Relaxed structures from a DFT study of Ga on Al's site near the interface of Al2O3 on cation-terminated In0.5Ga0.5As(001)

They can include metastable forms and reference structures, such as a clean host or a free molecule. Learned potentials proposed many of the starting structures, and made any amorphous part.

A periodic cell (Al57As48Ga29H2In28O98), relaxed in r2SCAN:
262
Lattice="11.849 0 0 0 11.7451 0 0.4268 0.5867 31.418" pbc="T T T"
In 6.544 5.62 0.011
In 0.472 0.121 0.056
Ga 9.12 3.146 0.115
O 7.893 10.586 0.125
Ga 2.671 3.322 0.243
In 11.478 6.586 0.278
In 6.168 0.071 0.461
Ga 8.999 9.269 0.841
Ga 2.933 9.192 0.864
As 4.405 4.743 1.521
As 7.676 1.819 1.672
As 10.284 4.717 1.677
As 7.554 7.466 1.742
As 1.7 1.672 1.828
As 1.582 7.479 1.835
As 10.565 10.782 1.885
As 4.452 10.648 2.014
In 0.076 3.222 3.131
In 5.946 3.275 3.084
Ga 9.047 0.369 3.232
Ga 3.136 6.091 3.193
Ga 8.906 6.084 3.247
In 6.026 8.968 3.28
In 0.105 9.121 3.315
Ga 3.032 0.362 3.4
As 1.718 4.644 4.639
As 7.66 10.544 4.63
As 4.486 1.808 4.729
As 10.335 1.843 4.723
As 7.546 4.636 4.699
As 4.364 7.601 4.738
As 10.322 7.58 4.68
As 1.711 10.554 4.794
In 6.06 0.249 6.136
In 0.12 6.132 6.119
Ga 8.984 9.08 6.135
In 11.915 0.314 6.168
Ga 3.063 3.227 6.165
Ga 8.946 3.234 6.189
In 6.002 6.143 6.176
Ga 3.053 9.088 6.23
As 7.614 1.733 7.649
As 1.694 1.762 7.634
As 10.348 4.692 7.622
As 1.675 7.605 7.648
As 7.609 7.635 7.623
As 4.443 10.563 7.644
As 10.33 10.551 7.619
As 4.408 4.681 7.651
Ga 3.057 0.284 9.089
Ga 8.981 0.264 9.101
In 6.012 3.21 9.109
In 11.93 3.214 9.106
Ga 3.046 6.143 9.099
Ga 8.989 6.167 9.074
In 6.013 9.082 9.12
In 11.913 9.081 9.097
As 1.666 10.563 10.544
As 4.409 1.747 10.574
As 10.347 1.725 10.579
As 1.666 4.71 10.569
As 7.627 4.705 10.551
As 4.421 7.579 10.574
As 10.342 7.595 10.584
As 7.62 10.545 10.579
In 6.051 0.309 12.031
Ga 3.03 3.237 11.999
Ga 8.991 3.238 12.008
Ga 3.006 9.05 11.965
Ga 8.962 9.05 12.032
In 11.938 0.26 12.072
In 6.048 6.147 12.073
In 11.94 6.149 12.093
As 4.396 10.51 13.357
As 1.652 1.829 13.486
As 7.63 1.823 13.492
As 4.416 4.66 13.489
As 10.312 10.496 13.501
As 10.358 4.644 13.553
As 7.651 7.595 13.578
As 1.671 7.656 13.551
Ga 3.071 0.278 14.739
Ga 8.989 0.306 14.89
Ga 3.058 6.13 14.93
In 5.983 9.142 14.898
In 5.967 3.197 15.013
In 11.929 3.222 15.117
Ga 9.011 6.069 15.06
In 11.806 9.001 15.061
As 1.611 10.707 16.2
As 4.492 1.469 16.33
As 7.46 10.773 16.304
As 4.503 7.564 16.387
As 10.355 1.589 16.513
As 7.643 4.545 16.533
As 1.774 4.723 16.485
As 10.371 7.448 16.67
Ga 2.901 9.059 17.4
Ga 8.758 9.125 17.496
Ga 3.075 2.92 17.62
In 6.423 6.447 17.804
In 0.428 0.482 18.007
Ga 8.858 2.825 18.021
O 1.522 8.012 18.136
In 6.079 0.389 18.273
In 0.469 6.206 18.276
O 7.39 8.166 18.396
O 1.611 2.137 18.558
O 4.36 3.316 18.933
O 7.812 1.522 18.962
H 9.611 3.702 19.058
O 2.823 10.025 19.081
O 8.759 10.178 19.122
O 3.397 6.006 19.496
O 4.355 0.697 19.622
Al 1.366 8.985 19.579
O 0.687 4.637 19.729
O 5.743 10.248 19.674
Al 4.611 4.83 19.771
O 6.114 5.81 19.802
Al 7.239 9.298 19.766
O 11.522 9.368 19.833
O 11.667 11.797 19.947
Al 1.132 2.974 20.033
Al 10.211 10.666 20.117
Al 4.056 10.775 20.142
O 11.778 6.982 20.437
Al 4.365 2.242 20.585
Al 8.021 1.469 20.775
O 11.465 2.526 20.821
O 2.283 8.299 20.927
O 6.286 2.173 21.004
O 2.593 2.933 21.04
Al 3.116 6.79 20.988
O 9.589 0.514 21.116
Al 0.425 5.529 21.216
O 7.226 8.213 21.204
O 4.776 3.999 21.349
Al 11.031 8.366 21.331
Al 6.217 6.716 21.368
O 9.615 9.583 21.417
Al 11.454 0.867 21.631
O 8.549 3.103 21.562
O 3.228 10.593 21.791
Al 6.728 3.711 21.915
O 2.093 5.643 21.937
Al 10.304 3.299 21.962
O 4.567 6.902 21.964
O 7.365 11.917 21.953
O 4.286 1.196 22.205
O 10.944 4.929 22.23
O 1.279 0.93 22.384
Al 3.009 4.088 22.373
O 6.904 5.447 22.417
O 9.936 7.42 22.459
Al 8.534 8.576 22.504
O 0.379 9.055 22.513
Al 2.201 9.209 22.455
Al 5.97 1.05 22.608
Al 9.033 11.48 22.792
Al 2.869 12.045 22.849
O 10.908 11.447 23.014
O 11.04 2.319 23.247
O 6.426 2.767 23.479
Al 10.276 6.061 23.504
O 1.62 3.742 23.594
O 4.146 4.715 23.618
O 2.923 8.063 23.621
O 8.605 9.989 23.685
Al 1.071 2.055 23.798
O 7.694 7.725 23.845
Al 11.852 10.228 23.808
O 8.872 1.185 23.911
Al 3.883 6.521 23.904
O 1.855 10.331 24.04
Al 7.169 6.088 24.121
O 8.94 5.229 24.262
O 6.184 0.457 24.382
O 2.805 1.236 24.385
O 11.778 6.371 24.429
Al 7.392 1.713 24.62
O 5.425 6.921 24.629
Ga 5.319 3.927 24.742
Al 1.214 5.123 24.72
Al 10.346 1.687 24.897
Al 2.453 8.957 25.076
Al 8.238 8.96 25.112
O 12.117 1.443 25.237
O 2.67 5.952 25.225
O 11.064 9.568 25.229
O 6.824 4.779 25.277
O 6.418 9.555 25.406
O 9.528 7.584 25.576
Al 8.584 4.157 25.696
Al 11.448 7.778 25.709
O 10.275 3.364 25.762
Al 3.655 1.32 25.931
Al 5.458 8.163 25.887
Al 6.101 11.209 25.878
O 7.865 2.526 26.049
O 4.645 2.834 25.998
O 9.759 0.502 26.248
O 1.288 8.331 26.205
O 3.78 8.734 26.188
O 1.071 4.315 26.292
O 4.58 11.71 26.575
O 8.636 9.709 26.718
Al 10.32 10.506 26.709
Al 0.729 1.048 26.86
Al 2.702 5.128 27.002
O 4.517 5.389 27.027
O 11.193 6.561 27.05
Al 11.458 3.687 27.079
Al 9.43 6.643 27.063
O 6.611 7.477 27.092
O 12.086 11.177 27.073
O 2.391 1.412 27.167
O 6.958 12.086 27.19
O 8.78 5.029 27.253
Al 8.49 1.272 27.368
Al 2.647 8.115 27.602
Al 4.876 3.711 27.71
O 11.553 2.086 27.866
O 1.966 6.468 27.971
Al 5.605 6.327 28.124
Al 7.681 8.814 28.054
O 3.089 3.762 28.169
O 10.864 9.43 28.22
Al 12.166 6.206 28.446
O 4.194 7.638 28.427
Al 5.446 12.142 28.382
O 4.941 2.121 28.464
O 8.856 2.652 28.539
O 6.328 4.602 28.476
O 8.91 7.443 28.479
O 6.143 9.725 28.485
Al 12.23 10.424 28.635
Al 8.055 4.213 28.721
O 11.783 4.499 28.682
O 1.99 9.557 28.683
Al 3.107 1.974 28.767
O 9.251 12.028 28.799
Al 10.541 1.439 29.223
O 3.759 11.926 29.183
Al 10.042 8.454 29.475
Al 5.24 8.588 29.452
O 8.495 9.479 29.543
O 11.481 7.171 29.687
O 11.75 11.791 29.718
O 6.202 7.11 29.751
Al 3.057 10.489 29.768
Al 8.091 11.134 29.781
O 6.563 12.056 29.833
O 1.739 2.138 29.933
Al 0.658 3.543 30.019
O 8.363 4.744 30.439
O 10.906 2.69 30.574
O 4.22 9.412 30.603
H 4.135 3.283 30.675
O 1.498 4.666 31.071
O 10.503 8.796 31.197
O 2.149 10.784 31.248

A periodic cell (Al57As48Ga29H2In28O98, charge -1, net moment 1 μB), relaxed in r2SCAN:
262
Lattice="11.849 0 0 0 11.7451 0 0.4268 0.5867 31.418" pbc="T T T"
In 6.619 5.517 -0.001
In 0.464 0.106 0.06
Ga 9.153 3.123 0.086
O 7.931 10.613 0.13
Ga 2.679 3.392 0.328
In 11.423 6.598 0.308
In 6.173 0.063 0.457
Ga 2.921 9.164 0.882
Ga 8.983 9.272 0.901
As 4.297 4.9 1.563
As 7.642 1.859 1.656
As 10.24 4.72 1.693
As 1.665 1.685 1.833
As 7.485 7.532 1.766
As 1.512 7.507 1.875
As 10.544 10.817 1.903
As 4.43 10.658 2.009
In 5.879 3.369 3.008
In 0.048 3.244 3.141
Ga 8.993 0.4 3.229
Ga 8.844 6.137 3.237
Ga 3.015 6.096 3.264
In 6.008 9.013 3.323
In 0.067 9.166 3.343
Ga 3.008 0.385 3.394
As 4.463 1.861 4.703
As 10.294 1.867 4.727
As 1.631 4.657 4.719
As 7.501 4.661 4.686
As 10.28 7.612 4.695
As 7.624 10.598 4.676
As 4.31 7.637 4.751
As 1.694 10.585 4.813
In 6.018 0.315 6.142
Ga 8.948 9.113 6.148
In 11.883 0.346 6.166
Ga 3.034 3.242 6.174
Ga 8.903 3.265 6.181
In 5.961 6.173 6.162
In 11.901 6.169 6.159
Ga 3.03 9.116 6.25
As 1.668 1.78 7.649
As 10.292 4.717 7.647
As 7.573 7.654 7.63
As 10.307 10.58 7.63
As 7.585 1.771 7.667
As 4.382 4.706 7.657
As 1.644 7.633 7.667
As 4.418 10.605 7.656
Ga 3.03 0.309 9.102
Ga 8.959 0.295 9.103
In 5.989 3.25 9.12
In 11.903 3.244 9.103
Ga 3.023 6.168 9.101
Ga 8.944 6.191 9.09
In 5.989 9.116 9.117
In 11.89 9.114 9.107
As 4.391 1.776 10.582
As 10.329 1.752 10.588
As 1.645 4.733 10.574
As 7.6 4.732 10.581
As 4.403 7.608 10.578
As 10.318 7.621 10.59
As 1.646 10.586 10.563
As 7.603 10.569 10.585
In 6.036 0.337 12.03
Ga 3.014 3.262 12
Ga 8.978 3.262 12.016
Ga 2.991 9.072 11.97
Ga 8.948 9.075 12.036
In 11.92 0.287 12.078
In 6.025 6.183 12.084
In 11.922 6.177 12.09
As 4.386 10.533 13.359
As 1.644 1.85 13.49
As 7.622 1.843 13.498
As 4.4 4.685 13.494
As 10.302 10.517 13.509
As 10.35 4.669 13.558
As 7.643 7.619 13.588
As 1.658 7.676 13.556
Ga 3.067 0.302 14.742
Ga 8.984 0.328 14.895
Ga 3.045 6.152 14.933
In 5.978 9.171 14.897
In 5.959 3.224 15.009
In 11.928 3.247 15.113
Ga 9.006 6.093 15.065
In 11.801 9.022 15.066
As 1.609 10.726 16.206
As 4.501 1.487 16.325
As 7.463 10.789 16.31
As 4.5 7.588 16.379
As 10.368 1.608 16.505
As 7.639 4.565 16.53
As 1.773 4.738 16.49
As 10.377 7.462 16.679
Ga 2.906 9.081 17.4
Ga 8.765 9.139 17.496
Ga 3.08 2.931 17.613
In 6.419 6.472 17.791
In 0.428 0.498 18.016
Ga 8.881 2.849 18.008
O 1.538 8.025 18.144
In 6.099 0.413 18.274
In 0.487 6.217 18.292
O 7.392 8.185 18.391
O 1.631 2.138 18.562
O 7.868 1.514 18.928
O 4.36 3.341 18.924
H 9.639 3.743 19.025
O 2.837 10.04 19.086
O 8.772 10.187 19.122
O 3.403 6.033 19.494
O 4.36 0.711 19.593
Al 1.383 9.004 19.584
O 0.741 4.636 19.737
O 5.753 10.26 19.678
Al 4.612 4.848 19.769
O 6.104 5.841 19.785
Al 7.249 9.315 19.765
O 11.532 9.356 19.829
Al 1.169 2.969 20.046
O 11.692 11.782 19.956
Al 10.225 10.662 20.125
Al 4.072 10.795 20.142
O 11.813 6.972 20.448
Al 4.404 2.257 20.563
Al 8.048 1.482 20.748
O 11.493 2.515 20.806
O 6.309 2.211 20.903
O 2.296 8.323 20.939
Al 3.134 6.817 20.984
O 9.612 0.502 21.116
O 2.622 2.933 21.058
Al 0.485 5.523 21.223
O 7.24 8.219 21.194
Al 11.047 8.356 21.327
O 4.781 4.026 21.351
Al 6.236 6.725 21.355
O 9.63 9.557 21.407
O 8.601 3.105 21.506
Al 11.465 0.864 21.642
O 3.24 10.613 21.797
Al 10.333 3.294 21.942
Al 6.747 3.697 21.912
O 7.379 11.928 21.912
O 2.147 5.657 21.958
O 4.588 6.941 21.968
O 4.336 1.207 22.161
O 11.003 4.915 22.223
O 1.299 0.923 22.378
Al 3.083 4.083 22.398
O 6.956 5.447 22.359
O 9.953 7.402 22.461
Al 8.547 8.562 22.493
O 0.38 9.058 22.513
Al 2.198 9.243 22.468
Al 6.017 1.092 22.602
Al 9.02 11.491 22.8
Al 2.917 12.096 22.813
O 10.905 11.44 23.03
O 11.063 2.299 23.227
O 6.541 2.705 23.367
Al 10.333 6.04 23.487
O 1.655 3.736 23.599
O 4.188 4.764 23.637
O 2.919 8.088 23.629
O 8.599 9.969 23.671
Al 1.098 2.047 23.792
Al 3.871 6.566 23.822
O 7.681 7.692 23.823
Al 11.847 10.218 23.821
O 8.872 1.174 23.929
Al 7.305 6.009 24.045
O 1.835 10.323 24.066
O 9.003 5.167 24.206
O 2.845 1.26 24.358
O 11.813 6.349 24.437
O 6.203 12.197 24.364
Al 7.366 1.768 24.599
Al 1.246 5.099 24.732
O 5.371 6.854 24.687
Al 10.365 1.645 24.879
Al 8.23 8.929 25.099
Al 2.448 8.969 25.098
O 12.143 1.405 25.217
Ga 5.096 4.524 25.21
O 6.896 4.788 25.249
O 11.065 9.532 25.235
O 2.696 5.93 25.253
O 6.409 9.53 25.384
O 9.532 7.537 25.55
O 10.313 3.329 25.743
Al 8.625 4.118 25.675
Al 11.458 7.75 25.713
Al 6.116 11.203 25.839
Al 3.719 1.375 25.898
Al 5.448 8.151 25.901
O 4.699 2.894 26.017
O 7.892 2.505 26.055
O 1.295 8.295 26.212
O 3.775 8.735 26.21
O 9.793 12.2 26.233
O 1.097 4.276 26.301
O 4.601 11.725 26.537
O 8.633 9.67 26.702
Al 10.326 10.472 26.714
Al 0.773 1.008 26.838
O 4.574 5.314 26.935
Al 2.675 5.076 27.042
O 2.43 1.431 27.132
Al 11.474 3.642 27.082
Al 9.436 6.627 27.06
O 11.201 6.55 27.062
O 6.623 7.444 27.07
O 12.126 11.136 27.066
O 8.825 4.998 27.221
O 6.978 12.032 27.181
Al 8.513 1.214 27.334
Al 2.645 8.068 27.603
O 11.593 2.04 27.847
Al 4.918 3.609 27.771
O 1.959 6.425 27.99
Al 7.657 8.8 28.045
Al 5.671 6.293 28.132
O 3.152 3.758 28.21
O 10.851 9.417 28.226
O 6.367 4.55 28.438
O 4.209 7.531 28.396
O 6.07 9.68 28.439
Al 5.456 12.037 28.369
O 4.956 2.035 28.504
O 8.93 2.586 28.483
Al 12.15 6.182 28.478
O 8.901 7.436 28.462
Al 12.235 10.391 28.637
Al 8.127 4.146 28.668
O 11.804 4.462 28.679
O 1.984 9.49 28.693
Al 3.121 1.904 28.771
O 9.278 11.977 28.777
O 3.748 11.844 29.144
Al 10.557 1.413 29.198
Al 5.224 8.521 29.448
Al 10.011 8.445 29.483
O 8.449 9.463 29.531
O 6.23 7.076 29.73
O 11.461 7.164 29.702
O 11.765 11.758 29.711
Al 3.046 10.429 29.777
Al 8.126 11.128 29.798
O 6.567 11.988 29.829
O 1.76 2.098 29.916
Al 0.685 3.507 30.028
O 8.543 4.676 30.304
O 10.944 2.636 30.568
O 4.193 9.333 30.603
H 4.132 3.311 30.765
O 1.493 4.651 31.071
O 10.454 8.798 31.207
O 2.15 10.765 31.249

A periodic cell (Al57As48Ga29H2In28O98), relaxed in r2SCAN:
262
Lattice="11.849 0 0 0 11.7451 0 0.4268 0.5867 31.418" pbc="T T T"
In 6.548 5.626 0.022
In 0.482 0.102 0.069
Ga 9.121 3.136 0.111
O 7.915 10.596 0.142
Ga 2.683 3.311 0.252
In 11.457 6.601 0.282
In 6.165 0.059 0.468
Ga 2.936 9.162 0.869
Ga 9.006 9.273 0.864
As 4.41 4.741 1.526
As 7.678 1.812 1.669
As 10.286 4.71 1.673
As 1.707 1.663 1.833
As 1.576 7.463 1.843
As 7.561 7.466 1.753
As 10.579 10.777 1.9
As 4.451 10.628 2.013
In 0.082 3.218 3.131
In 5.954 3.272 3.088
Ga 9.052 0.368 3.236
Ga 3.139 6.083 3.202
Ga 8.913 6.076 3.253
In 6.031 8.964 3.292
In 0.116 9.114 3.33
Ga 3.038 0.35 3.402
As 1.722 4.636 4.644
As 7.667 10.542 4.634
As 4.493 1.8 4.727
As 10.341 1.842 4.724
As 7.553 4.632 4.703
As 4.367 7.595 4.743
As 10.327 7.573 4.685
As 1.72 10.55 4.803
In 6.069 0.248 6.142
In 0.128 6.128 6.126
Ga 8.991 9.078 6.14
In 11.921 0.314 6.173
Ga 3.071 3.22 6.167
Ga 8.955 3.231 6.193
In 6.009 6.14 6.181
Ga 3.062 9.085 6.239
As 1.703 1.76 7.637
As 10.356 4.689 7.626
As 7.615 7.633 7.626
As 10.338 10.55 7.621
As 4.453 10.562 7.648
As 7.623 1.732 7.652
As 4.415 4.676 7.651
As 1.683 7.603 7.652
Ga 3.066 0.283 9.093
Ga 8.991 0.263 9.106
In 6.022 3.211 9.113
In 11.94 3.213 9.112
Ga 3.056 6.141 9.102
Ga 8.998 6.166 9.077
In 6.023 9.083 9.126
In 11.923 9.082 9.1
As 1.675 10.564 10.546
As 4.42 1.748 10.575
As 10.357 1.725 10.582
As 1.676 4.711 10.571
As 7.636 4.708 10.553
As 4.431 7.58 10.576
As 10.352 7.596 10.584
As 7.63 10.547 10.583
In 6.062 0.313 12.036
Ga 3.043 3.239 11.999
Ga 9.002 3.241 12.01
Ga 3.017 9.052 11.968
Ga 8.975 9.051 12.034
In 11.949 0.262 12.077
In 6.059 6.152 12.077
In 11.95 6.154 12.095
As 4.406 10.514 13.358
As 1.666 1.832 13.485
As 7.642 1.829 13.493
As 4.426 4.664 13.489
As 10.325 10.496 13.502
As 10.369 4.649 13.552
As 7.663 7.599 13.58
As 1.68 7.661 13.552
Ga 3.086 0.285 14.743
Ga 9.003 0.308 14.888
Ga 3.067 6.135 14.93
In 5.997 9.15 14.898
In 5.98 3.205 15.015
In 11.944 3.228 15.113
Ga 9.025 6.075 15.064
In 11.82 9.007 15.069
As 1.624 10.717 16.204
As 4.507 1.479 16.331
As 7.471 10.783 16.302
As 4.512 7.574 16.382
As 10.376 1.592 16.501
As 7.656 4.555 16.532
As 1.783 4.73 16.485
As 10.386 7.454 16.677
Ga 2.918 9.07 17.403
Ga 8.771 9.135 17.495
Ga 3.083 2.926 17.618
In 6.435 6.461 17.795
In 0.438 0.491 18.015
Ga 8.887 2.833 18.009
O 1.54 8.023 18.141
In 6.099 0.408 18.28
In 0.495 6.213 18.289
O 7.398 8.181 18.391
O 1.628 2.139 18.565
O 7.859 1.515 18.936
O 4.359 3.343 18.929
H 9.654 3.717 19.028
O 2.84 10.038 19.084
O 8.769 10.191 19.117
O 3.395 6.037 19.494
O 4.358 0.716 19.603
Al 1.379 9.005 19.579
O 0.73 4.638 19.738
O 5.754 10.267 19.672
Al 4.606 4.853 19.77
O 6.099 5.843 19.789
Al 7.249 9.316 19.761
O 11.53 9.364 19.824
Al 1.163 2.972 20.048
O 11.683 11.79 19.953
Al 10.218 10.667 20.122
Al 4.069 10.8 20.143
O 11.807 6.979 20.447
Al 4.399 2.264 20.571
Al 8.038 1.495 20.756
O 11.49 2.522 20.82
O 6.301 2.223 20.918
O 2.289 8.33 20.938
Al 3.124 6.823 20.983
O 9.603 0.512 21.119
O 2.615 2.94 21.061
Al 0.474 5.529 21.222
O 7.233 8.229 21.196
Al 11.041 8.362 21.324
O 4.772 4.037 21.357
Al 6.229 6.734 21.356
O 9.627 9.561 21.402
O 8.592 3.116 21.516
Al 11.459 0.866 21.634
O 3.23 10.625 21.796
Al 10.325 3.302 21.949
Al 6.739 3.713 21.919
O 7.372 11.95 21.934
O 2.136 5.666 21.959
O 4.578 6.95 21.968
O 4.326 1.221 22.178
O 10.99 4.926 22.226
O 1.286 0.937 22.388
Al 3.074 4.093 22.397
O 6.948 5.463 22.372
O 9.944 7.413 22.465
Al 8.542 8.577 22.492
O 0.372 9.07 22.512
Al 2.19 9.254 22.462
Al 6.008 1.113 22.618
Al 9.013 11.518 22.81
Al 2.905 12.106 22.82
O 10.898 11.46 23.032
O 11.049 2.33 23.252
O 6.531 2.73 23.384
Al 10.319 6.048 23.486
O 1.648 3.75 23.604
O 4.178 4.779 23.64
O 2.911 8.102 23.628
O 8.599 9.989 23.67
Al 1.078 2.065 23.796
Al 3.868 6.582 23.815
O 7.675 7.717 23.831
Al 11.839 10.234 23.813
O 8.865 1.193 23.951
Al 7.286 6.036 24.058
O 1.827 10.337 24.064
O 8.99 5.199 24.24
O 6.194 0.48 24.389
O 2.829 1.265 24.372
O 11.797 6.368 24.439
Al 7.36 1.794 24.614
Al 1.233 5.118 24.726
O 5.368 6.879 24.68
Al 10.35 1.682 24.899
Al 2.439 8.983 25.093
Al 8.227 8.958 25.098
O 12.128 1.449 25.238
Ga 5.085 4.52 25.202
O 11.058 9.559 25.236
O 6.878 4.815 25.269
O 2.683 5.949 25.252
O 6.408 9.559 25.397
O 9.518 7.573 25.568
Al 8.599 4.151 25.709
Al 11.443 7.771 25.709
O 10.287 3.361 25.779
Al 3.705 1.385 25.906
Al 5.445 8.175 25.889
Al 6.117 11.231 25.862
O 4.679 2.907 26.03
O 7.873 2.534 26.077
O 1.284 8.315 26.214
O 3.768 8.752 26.208
O 9.782 0.499 26.269
O 1.083 4.301 26.305
O 4.6 11.749 26.566
O 8.629 9.706 26.705
Al 10.321 10.505 26.705
Al 0.76 1.039 26.85
O 4.557 5.331 26.927
Al 2.662 5.097 27.028
O 2.419 1.448 27.148
Al 11.465 3.667 27.091
Al 9.42 6.648 27.064
O 11.184 6.561 27.056
O 6.606 7.47 27.081
O 12.118 11.166 27.07
O 6.974 12.063 27.212
O 8.781 5.032 27.267
Al 8.495 1.271 27.369
Al 2.637 8.089 27.593
Al 4.89 3.637 27.774
O 11.58 2.069 27.874
O 1.957 6.446 27.987
Al 7.662 8.831 28.039
Al 5.638 6.319 28.119
O 3.128 3.784 28.216
O 10.85 9.439 28.22
O 4.202 7.553 28.401
O 6.085 9.705 28.447
Al 5.446 12.079 28.378
O 4.945 2.07 28.521
O 6.314 4.595 28.476
Al 12.148 6.202 28.457
O 8.894 7.456 28.473
O 8.855 2.651 28.55
Al 12.235 10.408 28.63
Al 8.06 4.208 28.726
O 11.791 4.489 28.69
O 1.983 9.512 28.691
Al 3.109 1.929 28.778
O 9.265 12.034 28.816
Al 10.571 1.42 29.23
O 3.739 11.877 29.165
Al 5.221 8.552 29.433
Al 10.019 8.464 29.471
O 8.462 9.489 29.532
O 6.214 7.099 29.744
O 11.461 7.172 29.689
O 11.769 11.771 29.724
Al 3.043 10.45 29.774
Al 8.112 11.148 29.801
O 6.553 12.007 29.847
O 1.747 2.12 29.934
Al 0.667 3.529 30.028
O 8.357 4.742 30.441
O 10.917 2.678 30.577
O 4.201 9.357 30.593
H 4.155 3.266 30.697
O 1.512 4.649 31.076
O 10.486 8.806 31.191
O 2.152 10.759 31.257
